With r2SCAN+rVV10, we obtain for Al-substituted polar orthorhombic ZrO2 with Al on 6.25% of cation sites and 1.56% of the O sites vacant to compensate it ((001) film, +1% biaxial strain, one Zr30Al2O63 SQS, lowest-barrier unconstrained switching path found, 32 f.u.) a V_TS per cation of 34.19 Å³ and a calculated electronic band gap (at the transition state) of 4.00 eV.
Calculations on the aqueous cleavage of the Si-N bond of SiCl(OH)2-NHSiH3 (a cluster model of nitride with leftover Cl) by OH⁻ (associative pathway, 3 additional explicit waters, etchant concentration 1 mol/L) with ωB97M-V/SMD//B3LYP-D4 (remark: this method missed its lab check) yield a relative electronic energy of the pre-reactive complex (separated reactants set to zero) of -98.7 kJ/mol, an electronic energy of TS1 (Si–O bond formation and H transfer) relative to the separated reactants of -37.8 kJ/mol, an electronic energy of the intermediate adduct with respect to the isolated reactants of -107.8 kJ/mol, a ΔE_el(TS2, Si–N cleavage + 2 H transfers) vs. separated reactants of -29.8 kJ/mol and a ΔE_elec of the product complex vs. separated reactants of -123.8 kJ/mol.
With harmonic transition-state theory on RPBE//rev-vdW-DF2, we obtain for cleavage of hydrogen from surface-bound CH3C(CH3)NCHC, with CH3C(CH2)NCHC and H both staying adsorbed, on CoSi2(111) terminated by silicon a log10 of the rate constant of the forward reaction in s⁻¹ at 200 °C of 4.3, a log10 of the rate constant of the forward reaction in s⁻¹ at 300 °C of 5.8, a log10 of the rate constant of the forward reaction in s⁻¹ at 400 °C of 6.8 and a base-10 logarithm of the per-site reverse rate constant in s⁻¹ at 300 °C and unit coverages of 10.4.
Calculations on interstitial Cu at the 30° Shockley partial in Si (space group Fd-3m) (Burgers vector 1/6⟨112⟩, line along ⟨110⟩, glide plane (111), core structure: glide set, with its core atoms paired along the line, one defect per 15.4 Å of line) with r²SCAN (remark: not checked against measurements) yield a charge transition level ε(+1/0) at the dislocation core, relative to the bulk VBM of 0.63 eV and a charge transition level ε(+1/0) in the bulk, relative to the VBM of 0.66 eV.
Calculations on cubic CTi (r²SCAN geometry) with LAK + Boltzmann transport with a constant mean free path (remark: the same calculation in r2SCAN missed its lab check; the mean Hall coefficient's sign depends on the scattering that is assumed) yield an ordinary R_H at 295 K (low-field limit, negative if electron-like) of -3.81 ×10⁻¹⁰ m³/C.
Calculations on a substitutional fluorine impurity at the oxygen site paired with the silicon vacancy in quartz (O2Si) (space group P3221, no. 154) (charge -2, spin 1/2, about C1 symmetry, nucleus: O with 1 Si at 1.58 Å, 2.29 Å from the atom with the most spin) with DD-PBE0 on HSE06 geometries (remark: HSE06, which gave the structure, may spread the hole too far) yield a ¹⁷O isotropic hyperfine coupling constant of -127 MHz, an anisotropic ¹⁷O hyperfine coupling constant b (A∥ = a + 2b) of -40.3 MHz, a ¹⁷O NQCC of -4.84 MHz and a spin density integrated over the atom's Voronoi cell of 0.250 electrons.
With GGA-PBEsol, we obtain for rutile TiO2 ((111) epi layer, imposed strain = 50% of the fully clamped value on WO2, sp. gr. C2/c) (remark: not checked against measurements) an energy of the strained cell relative to the stress-free cell of 25.3 meV per formula unit, a ½(σ_11 + σ_22) in the film plane (positive when tensile) of 4.8 GPa, a basal-parameter misfit strain imposed on the film plane (+ tensile, − compressive) of 3.23 % and an in-plane epitaxial strain applied through c (positive for tension) of -2.90 %.
Calculations on an H atom in an interstitial position near the boundary between monoclinic HfO2(001) and amorphous SiO2 (amorphous SiO2 layer, 0.5 Å away from interface 2, bonded to 1 oxygen when the charge is +1 and to 2 hafnium when it is -1) with HSE (remark: one site in one model; the H stays a proton, with its electrons on the stack's own atoms; this method missed its lab check) yield an isotropic Hf-177 hyperfine coupling constant of the atom with the largest spin density, charge state 0 of 157.4 MHz.
Calculations on the aqueous species CH4O3S (singlet, protonated at sulfuryl O; ligand, in any protonation state: methanesulfonate) with ωB97M-V/SMD//B3LYP-D4 with no outer waters yield a HOMO energy of -11.734 eV, a lowest unoccupied MO energy (orbital may be spatially diffuse) of 0.897 eV, a solvation free energy (continuum model) of -60.9 kJ/mol and a dipole magnitude of 6.60 D.
Calculations on the product complex for the gas-phase ligand-exchange reaction RuCl2(CO)3 + BH3 → RuHCl(CO)3 + BH2Cl (multiplicity: singlet) with ωB97X-D3(BJ) yield a scissile Ru–Cl bond distance of 2.44 Å, a MBO of the Ru–Cl bond that breaks in the reaction of 0.52, a scissile B–H bond distance of 3.01 Å, a MBO of the B–H bond that breaks in the reaction of 0.00, a Ru–H distance (bond formed in the reaction) of 1.60 Å and a Ru-H Mayer bond order (bond formed by the reaction) of 0.89.
With r2SCAN+rVV10, we obtain for a free-standing (101) slab of polar orthorhombic (Pca21) HfO2 with 12 cation layers (polarization along c, 1 F⁻ adsorbed on the positive surface and 1 O replaced by F on the negative surface per 36 Å² cell) (remark: not checked against measurements) a mean metal–ligand bond distance ⟨d⟩ in metal layer 1 numbered from the positive polar face of 2.061 Å, a mean metal–ligand bond distance ⟨d⟩ in metal layer 2 numbered from the positive polar face of 2.153 Å, a mean metal–ligand bond distance ⟨d⟩ in metal layer 3 numbered from the positive polar face of 2.141 Å, a mean metal–ligand bond distance ⟨d⟩ in metal layer 4 numbered from the positive polar face of 2.133 Å, a mean metal–ligand bond distance ⟨d⟩ in metal layer 5 numbered from the positive polar face of 2.132 Å and a mean metal–ligand bond distance ⟨d⟩ in metal layer 6 numbered from the positive polar face of 2.131 Å.
Calculations on CrB-type SiY (after r2SCAN structural relaxation, unit cell with c < a < b) with LAK + Boltzmann transport with a constant mean free path (remark: the same calculation in r2SCAN missed its lab check; so anisotropic that a polycrystal's value can lie far from the mean) yield an ordinary Hall coefficient R_0 at 295 K in a weak field parallel to a (negative for electron-like carriers) of 0.270 ×10⁻¹⁰ m³/C, an ordinary low-field Hall coefficient R_H for B ∥ b at 295 K (negative for electrons) of 2.77 ×10⁻¹⁰ m³/C, a low-field ordinary Hall coeff. (295 K, B ∥ c, n-type negative) of 0.800 ×10⁻¹⁰ m³/C and an orientation-averaged normal Hall coefficient at 295 K (low field, negative for n-type conduction) of 1.28 ×10⁻¹⁰ m³/C.